DFT results

crystal & space group & system & functional & remark & result \\
\hline
β-BeO & - & rhodium replacing beryllium, sublattice concentration 1/16 & HSE & doubtful: two programs disagree under PBEsol & largest single-site spin moment (m$_{max}$) 2.220 μ_B \\
Al$_4$NbRu$_5$ & P4/mmm & (101) surface plane, 8.9 Å slab & r2SCAN+D3(BJ)-ATM & - & average DOS within approximately ±0.2 eV of the Fermi level 0.563 states/eV per atom \\
ClSbSe & P3m1 & nanosheet, 4-layer-thick film & LDA & doubtful & E$_{vac}$ − E$_{VBM}$ 4.59 eV \\
Al$_3$As$_2$In$_2$Sb$_3$ & Cm & - & vdW-DF2 & doubtful: it includes the strain energy of another functional's geometry & E$_f$ -0.28 eV per atom \\
Mn3PtS8 & R-3m & sheet, 2 layers & HSE & - & CBM depth below vacuum 5.52 eV \\
CuO$_6$Ta$_2$ & Imm2 & cobalt replacing copper, sublattice concentration 1/4 & PBEsol+DMFT & - & largest paramagnetic-state d-shell local moment at long times 2.869 μ_B; largest instantaneous d-shell magnetic moment 2.896 μ_B \\
C14 Laves phase LuRe$_2$ & - & (10$\bar{1}$0) surface plane, 9.2 Å slab & r²SCAN & - & calculated band gap 0.00 eV \\
α-P$_2$W & - & bromine replacing phosphorus (6-fold site), sublattice concentration 1/24 & HSE & - & average DOS within approximately ±0.4 eV of the Fermi level 0.224 states/eV per atom \\
Hf$_2$PdPt$_9$ & P4/mmm & - & r²SCAN & - & lattice parameter a 3.979 Å; lattice constant c 11.97 Å \\
Ca$_3$OSi & Imma & titanium replacing calcium (11-fold site), sublattice concentration 1/18 & r²SCAN & - & lattice parameter a 6.622 Å; b-axis length 9.237 Å; lattice constant c 6.672 Å; doped-site bond distance d$_{avg}$, averaged over the 2 nearest neighbours 2.167 Å; atomic volume change ΔΩ/Ω$_0$ -1.643 % \\
HfZrSn & P4/nmm & (100) surface, 4.1 Å film & r²SCAN & - & mean nearest-neighbour distance 2.894 Å; slab thickness between the outermost nuclei 2.798 Å; smallest interatomic separation 2.869 Å \\
Sc$_3$Se$_2$Si & Immm & sulfur replacing selenium, doped with 25% sulfur & WC & - & average DOS within approximately ±0.4 eV of the Fermi level 0.355 states/eV per atom \\
Cu$_2$LaNi$_3$ & P6/mmm & - & SCAN+rVV10 & - & average DOS within approximately ±0.4 eV of the Fermi level 0.665 states/eV per atom \\
Al$_3$AsBP$_3$ & Pmm2 & (100) surface plane, 9.2 Å slab & vdW-DF3-opt2 & - & E$_{vac}$ − E$_{VBM}$ 5.29 eV \\
Mg$_2$NiO$_4$Zn & Cmmm & - & OFR2 & not the ground state & volume 9.3 Å³/atom \\
AgAlCo & I4mm & (110) surface plane, 8.2 Å slab & r2SCAN+rVV10 & doubtful: it includes the strain energy of another functional's geometry & surface energy σ 1.94 J/m² \\